Simulation summary

the α-B (10-11) surface (film 8.0 angstroms in thickness) was studied in r²SCAN, where its mean distance to the nearest neighbour equals 1.688 Å, its distance between the film's outermost nuclei equals 6.678 Å and its shortest distance between two atoms equals 1.582 Å.

Within GGA-PBEsol, monoclinic Ag2B2S3Se (space group #5) is found to have a calculated widest gap near the Fermi level of 1.675 eV and a calculated gap between filled and empty levels of 1.675 eV.

Within MACE-MPA-0 (machine-learned potential), tetragonal Sc2AsSb (space group #123) is found to have a volume of 23.3 Å³/atom.

Within r²SCAN, Se_{S} (6-fold site) in orthorhombic Mg2BaS3 (space group #71) (1 in every 27 substituted) is found to have a substitution energy of 0.33 eV.

Y_{La} in orthorhombic Hf2CuLaN4 (space group #63) (1 in every 6 substituted) was studied in HSE, where its calculated widest gap near the Fermi level equals 1.030 eV and its calculated gap between filled and empty levels equals 1.030 eV.

tetragonal TlLi2AsSe4 (space group #121) was studied in r²SCAN, where its bulk modulus equals 26 GPa.

Te_{Sb} in orthorhombic Ga4P3Sb (space group #38) (1 in every 4 substituted) was studied in BEEF-vdW, where its calculated gap between filled and empty levels equals 0.000 eV.

Within r²SCAN+rVV10, monoclinic SnMgAt4 (space group #12) is found to have a hole mass (harmonic mean over directions) of 0.555 m_e.

the vacancy-ordered double perovskite SnCs2Br6 (111) surface (film 6.2 angstroms in thickness) was studied in PBE0@PBE, where its calculated smallest direct gap equals 3.696 eV.

A neutral Ir vacancy in IrIn3 (space group Cmcm) (24-atom cell, In-rich) was studied in GGA-PBEsol, where its formation energy equals 0.28 eV.

Within GAM, neutral v_{V} (site 1 of 2) in trigonal V2Nb3TaC3 (space group #156) (36-site supercell) is found to have a density of states within about 0.4 eV of the Fermi level of 0.567 states/eV per atom.

Within r²SCAN+SOC, the tetragonal Ta8Ti (100) surface (space group #139) (film 4.9 angstroms in thickness) (remark: doubtful) is found to have a density of states within about 0.2 eV of the Fermi level of 0.874 states/eV per atom.

monoclinic CdGeO3 (space group #15) was studied in PBEsol+D3(BJ) (remark: doubtful: it includes the strain energy of another functional's geometry), where its formation energy equals -1.49 eV/atom.

monoclinic Mg2TeS (space group #8) was studied in PET-OMAD-S (machine-learned potential), where its formation energy equals -1.08 eV/atom.

Within HSE, the (110) surface of Hf2Ru (space group P4/mmm) (6.8 Å film) (remark: doubtful: it includes the strain energy of another functional's geometry) is found to have a surface energy of 2.14 J/m2.

Within vdW-DF3-opt2, the tetragonal Sr2Ca2SbBiO (100) surface (space group #107) (film 9.5 angstroms in thickness) (remark: doubtful: the gap is so narrow that the bands may be crossed or inverted) is found to have a calculated smallest direct gap of 0.050 eV.